Calculated properties

At the RPBE//r2SCAN+rVV10 level, the etch step (*Si)2(*SiF)SiF + CF3(g) → (*Si)(*SiF)SiF(CF3) + *Si• (CF3• breaking the Si-Si back bond) on (2×1) Si(100) with one fluorine atom chemisorbed on each atom of the surface dimers (1.18 nm² cell) (remark: r2SCAN+rVV10 missed its lab check on barriers; a lower path may exist; for an etchant aimed at that atom, though a free one may go elsewhere; semilocal DFT tends to lower or remove radicals' barriers) shows an activation barrier relative to the adsorbed reactants of 0.71 eV, a ΔE‡ measured from the separated reactants of 0.96 eV, a reverse barrier height of 0.90 eV and an overall reaction barrier, taken as the greatest climb from any state to one after it of 0.96 eV. At the HSE06-D3(BJ)//r2SCAN+rVV10 level, the etch step (*C)3SiF + F(g) → (*C)2SiF2 + *C• (F• breaking the Si-C back bond, from the Si side) on 4H-SiC(0001), with one F on each top Si atom (0.98 nm² cell) (remark: this method missed its lab check on barriers; on the hexagonally stacked one of this polytype's two terraces; semilocal DFT tends to lower or remove radicals' barriers) shows an activation barrier relative to the adsorbed state of 0.79 eV, an energy of the TS referenced to the separated reactants of 0.75 eV and an activation energy of the reverse reaction of 1.86 eV. According to RPBE//r2SCAN+rVV10, the reaction I* + H* → HI(g) (recombinative desorption) at two neighbouring top atoms (Si-I and Ge-H) on H-covered Si(111) surface, apart from the reacting sites (1.15 nm² cell) (remark: r2SCAN+rVV10 missed its lab check on barriers; no saddle was found) has an activation energy E_a of 2.48 eV. According to HSE06-D3(BJ)//r2SCAN+rVV10 with a CCSD(T) cluster correction, the etch step (*Ge)GeH3 + HCl(g) → *GeH + GeH3Cl(g) (HCl breaking the last Ge-Ge back bond) on hydrogen-terminated germanium (111) with one Ge-H bond per top-layer atom (1.25 nm² cell) (remark: r2SCAN+rVV10 missed its lab check on barriers) has an activation barrier relative to the adsorbed reactants of 1.82 eV, a ΔE‡ measured from the separated reactants of 1.68 eV, a backward barrier from the surface-bound products of 1.90 eV and an overall barrier height (greatest energy of any state above any preceding one, desorption steps included) of 1.82 eV. According to HSE06-D3(BJ)//r2SCAN+rVV10, the ligand transfer F* + BF2Cl → Cl* + BF3, which hands Cl to a top Si atom (originally bonded to 3 O and 1 F) on α-cristobalite SiO2(101), θ(F) = 4.9 nm⁻² (1.63 nm² cell) (remark: r2SCAN+rVV10 missed its lab check on barriers) has an activation barrier relative to the adsorbed state of 1.29 eV, an energy of the TS referenced to the separated reactants of 1.02 eV, a backward barrier from the adsorbed product state of 1.42 eV and an overall barrier height with desorption, max(E_j − E_i) for state j after state i of 1.29 eV. According to rev-vdW-DF2//r2SCAN+rVV10, the etch step PF3(g) → F (on 1 Si) + PF2 (on 1 N and 1 Si) (PF3 breaking its P-F bond) on unpassivated β-Si3N4 (0001) surface (1.50 nm² cell) (remark: not checked against measurements; a barrierless path may exist; the path starts from an adduct; the saddle covers only a later part of the step; the surface is metastable, as it has a lower form) has an activation barrier relative to the adsorbed reactants of 0.06 eV and a ΔE‡ measured from the separated reactants of -1.41 eV. At the r2SCAN+rVV10 level, the reaction O-H* + MoO2Cl2 → O-MoO2Cl* + HCl (first ligand exchange) on (-111) surface of monoclinic ZrO2, hydroxylated with 2.3 terminal and 2.3 bridging OH plus 2.3 H2O per nm² (1.33 nm² cell) (remark: this method missed its lab check on barriers; other bonds change too; the saddle covers only part of the step; the saddle may be that of another motion) shows an energy barrier relative to the adsorbed reactants of 0.73 eV, an E(TS) − E(separated reactants) of -1.45 eV, a backward barrier from an intermediate of 0.94 eV and an overall kinetic barrier (largest E_later − E_earlier over all pairs of states, counting desorption) of 1.05 eV. According to r2SCAN+rVV10, the reaction O-H* + ZrCl4 → O-ZrCl3* + HCl (first ligand exchange) on hydroxylated bixbyite In2O3(111), with 3.4 bridging OH per nm² (1.78 nm² cell) (remark: this method missed its lab check on barriers; no saddle was found) has an energy barrier relative to the adsorbed reactants of 2.15 eV. According to RPBE//r2SCAN+rVV10, the etch step *Ga + *NH2 + HI(g) → *Ga-I + NH3(g) (HI turning NH2 into NH3) on NH2/NH3-terminated GaN(0001) (3:1 ratio, one ligand on every top Ga) (1.05 nm² cell) (remark: not checked against measurements; a higher saddle may lie on the way; the polar slab has an unscreened field; the saddle covers only a later part of the step; the saddle may be that of another motion) has an energy barrier from the start of the reaction path of 1.01 eV and an energy of the TS referenced to the separated reactants of 0.40 eV. At the r2SCAN on r2SCAN+rVV10 geometries level, the reaction Si-C + CH3OH → Si-OCH3 + H-C of one molecule with one Si-C bond in amorphous hydrogenated silicon carbide (a-SiC:H) containing 42 at.% hydrogen (Si40C44H60 model) (at the bond with the lowest transition state found) (remark: barely checked against measurements; the glass is a bond-switching model; probably about 0.2 eV too low, to judge by coupled cluster on molecules; the attacked bond doesn't fully break) shows a barrier to reaction from the molecule's energetically most favourable state beside the bond of 1.41 eV. At the HSE06-D3(BJ)//r2SCAN+rVV10 level, the etch step *Y + *OH + HBr(g) → *Y-Br + H2O(g) (HBr turning OH into H2O; once the site has reacted with 1 HBr) on bare bixbyite Y2O3(111) (1.94 nm² cell) (remark: not checked against measurements) shows an activation barrier relative to the adsorbed reactants of 0.47 eV, a ΔE‡ measured from the separated reactants of 0.05 eV, a backward barrier from the surface-bound products of 1.25 eV and an overall barrier height (greatest energy of any state above any preceding one, desorption steps included) of 0.62 eV. According to rev-vdW-DF2//r2SCAN+rVV10, the reaction O-H* + Ta(NtBu)(NMe2)3 → O-Ta(NtBu)(NMe2)2* + HNMe2 (first ligand exchange) on hydroxylated α-phase Al2O3(0001) at 15.3 bridging OH per nm² (1.37 nm² cell) (remark: r2SCAN+rVV10 missed its lab check on barriers; a lower path may exist) has an energy barrier relative to the adsorbed reactants of 0.69 eV, an E(TS) − E(separated reactants) of -0.24 eV and a backward activation energy from the adsorbed product complex of 0.04 eV. At the rev-vdW-DF2//r2SCAN+rVV10 level, the reaction O-H* + Hf(NEtMe)4 → O-Hf(NEtMe)3* + HNEtMe (first ligand exchange) on (-111) surface of monoclinic HfO2, hydroxylated with 2.3 terminal and 2.3 bridging OH plus 2.3 H2O per nm² (1.31 nm² cell) (remark: r2SCAN+rVV10 missed its lab check on barriers; other bonds change too) shows an energy barrier relative to the adsorbed reactants of 0.09 eV. At the rev-vdW-DF2//r2SCAN+rVV10 level, the ligand transfer O* + COF2 → O-COF* + F*, which hands F to a top Mg atom (originally bonded to 5 O) on bare MgO(100) (1.41 nm² cell) (remark: not checked against measurements; a lower path may exist; the saddle may be that of another motion) shows an activation barrier relative to the adsorbed state of 0.57 eV, an energy of the TS referenced to the separated reactants of -0.65 eV and an activation energy of the reverse reaction of 0.02 eV. According to RPBE//r2SCAN+rVV10, the reaction O-H* + O-La(iPrCp)2* → (O)2La(iPrCp)* + iPrCpH (later ligand exchange; following O-H* + La(iPrCp)3 → O-La(iPrCp)2* + iPrCpH; the grafted La is bonded to one O and two OH of the surface) on La2O3 (0001) (hexagonal, hydroxylated, 10.0 OH/nm²) (1.20 nm² cell) (remark: r2SCAN+rVV10 missed its lab check on barriers) has an activation energy E_a of 0.82 eV, a backward barrier from the adsorbed products of 0.15 eV and an overall kinetic barrier for reaction and desorption (largest cumulative climb between any state and a later one) of 0.82 eV. According to ωB97M-V//r2SCAN+rVV10, the reaction Ga(CH3)3(g) → Ga(CH3)2* + CH3* (dissociative adsorption; Ga(CH3)2 goes to the As atom and CH3 to the Ga atom) at two bonded surface atoms (bare Ga and bare As) on bare GaAs(111)A-(2×2) (1.66 nm² cell) (remark: r2SCAN+rVV10 missed its lab check on barriers) has an activation barrier relative to the adsorbed state of 0.14 eV, an apparent barrier referenced to separated reactants of -0.58 eV, an activation energy of the reverse reaction of 0.61 eV and an effective energy barrier (largest climb from any state to any later state on the path) of 0.14 eV. According to rev-vdW-DF2//r2SCAN+rVV10, the reaction Ga(C2H5)3(g) → Ga(C2H5)2* + C2H5* (dissociative adsorption; Ga(C2H5)2 goes to the N atom and C2H5 to the Al atom) at two bonded surface atoms (bare Al and bare N) on bare (11-20) face of AlN (1.07 nm² cell) (remark: r2SCAN+rVV10 missed its lab check on barriers; a lower path may exist) has an energy barrier relative to the adsorbed reactants of 0.45 eV, an E(TS) − E(separated reactants) of -1.95 eV and an activation barrier for the reverse reaction of 0.09 eV. According to ωB97M-V//r2SCAN+rVV10 with a CCSD(T) cluster correction, the reaction BH2* → BH* + H* (decomposition of an adsorbed fragment; the group's H moves to a surface C atom that is bonded to its site) at the two atoms of one dimer (C-BH2 and bare C) on otherwise H-covered C(001)-2×1 (diamond) (1.01 nm² cell) (remark: r2SCAN+rVV10 missed its lab check on barriers; the surface rearranged as it relaxed) has an activation energy E_a of 1.08 eV. At the RPBE//r2SCAN+rVV10 level, the reaction Sb(CH3)3(g) → Sb(CH3)2* + CH3* (dissociative adsorption; Sb(CH3)2 goes to the P atom and CH3 to the In atom) at two bonded surface atoms (bare In and bare P) on bare InP(111)A-(2×2) (1.80 nm² cell) (remark: r2SCAN+rVV10 missed its lab check on barriers; a higher saddle may lie on the way; a spin crossing wasn't calculated; its electronic state is in doubt; the path was followed in a higher electronic state) shows an activation barrier relative to the adsorbed state of 1.89 eV, an apparent barrier referenced to separated reactants of 1.84 eV and an activation energy of the reverse reaction starting from an intermediate of 1.24 eV. According to HSE06-D3(BJ)//r2SCAN+rVV10, the reaction AlMe3 → AlMe2* + Me* (dissociative adsorption) on bare wurtzite ZnO(10-10) (1.34 nm² cell) (remark: r2SCAN+rVV10 missed its lab check on barriers) has an activation barrier relative to the adsorbed state of 1.57 eV, an apparent barrier referenced to separated reactants of -1.00 eV, an activation energy of the reverse reaction of 0.10 eV and an effective energy barrier (largest climb from any state to any later state on the path) of 1.57 eV. According to r2SCAN+rVV10, the ligand transfer F* + BF2Cl → Cl* + BF3, which hands Cl to a top Hf atom (originally bonded to 6 F) on HfF4(100) (1.52 nm² cell) (remark: this method missed its lab check on barriers) has an activation barrier relative to the adsorbed state of 0.14 eV, an energy of the TS referenced to the separated reactants of -0.75 eV and a backward barrier from the adsorbed product state of 0.02 eV. According to rev-vdW-DF2//r2SCAN+rVV10, the reaction Cu(acac)2 → Cu(acac)* + acac* (dissociative adsorption) on clean (110) surface of Mo (1.12 nm² cell) (remark: r2SCAN+rVV10 missed its lab check on barriers; a higher saddle may lie on the way; a lower path may exist; crowded by its periodic images; the saddle covers only a later part of the step; the saddle may be that of another motion) has an activation barrier relative to the adsorbed state of 0.28 eV and an effective energy barrier (largest climb from any state to any later state on the path) of 0.28 eV. At the RPBE//r2SCAN+rVV10 level, the reaction O-H* + O-AlCl2* → (O)2AlCl* + HCl (later ligand exchange; following O-H* + AlCl3 → O-AlCl2* + HCl; the grafted Al is bonded to one O and two OH of the surface) on OH-covered a-Ta2O5 with 4.7 OH nm⁻² (1.27 nm² cell) (remark: r2SCAN+rVV10 missed its lab check on barriers; one patch of a glass that a learned potential made) shows an activation energy E_a of 0.91 eV, a backward barrier from the adsorbed products of 0.05 eV and an overall kinetic barrier for reaction and desorption (largest cumulative climb between any state and a later one) of 0.92 eV. According to rev-vdW-DF2 on r2SCAN+rVV10 geometries, the reaction Si-O + HBr → Si-Br + H-O of one molecule with one Si-O bond in Hf2Si2O5N2 (amorphous) (at one 1.6 Å bond picked for a low transition state and for a low product, with the attacked Si bonded to 3 O and 1 N, and the leaving O to 1 Si and 1 Hf at an angle of 137° to the bond) (remark: barely checked against measurements; a learned potential made the glass; other bonds change too; probably about 0.2 eV too low, to judge by coupled cluster on molecules; the search is unsure in glasses with a metal; the highest of 2 saddles; includes the molecule's move from another atom, where it may react more easily; the attacked bond doesn't fully break) has a barrier to reaction from the molecule's energetically most favourable state beside the bond of 0.45 eV.